Calculated properties

compound, system, theory, remark, E(separated products) − E(separated reactants) [eV]
"amorphous Si₃N₄, surface groups: 4.3 NH₂/nm² + 4.3 NH/nm²", "reaction N-H* + MoO2Cl2 → N-MoO2Cl* + HCl at a full inhibitor layer of trichloro(propyl)silane (bound by Si(nPr)Cl3 + H* → SiC3H7Cl2* + HCl; 2.6 per nm²), 1.16 nm² supercell", optB88-vdW//r2SCAN+rVV10, not checked against measurements; its edge-sharing tetrahedra may be unusually reactive; one patch of a glass that a learned potential made; the slab has a lower form, 0.55